crystal	space group	functional	remark	near-Fermi-level density of states (DOS, window half-width ≈ 0.2 eV) [states/eV per atom]
Al3 La2 Pd4 Si1	P-4m2, no. 115	DFT-r2SCAN	doubtful	0.577